First-principles data

crystal  symmetry  case  method  energy of substitution [eV]
Cu<sub>2</sub>La<sub>2</sub>O<sub>5</sub>  Cm, #8  F-on-O substitution (5-fold site), substituted fraction x = 1/20  SevenNet-0 (machine-learned potential)  -1.4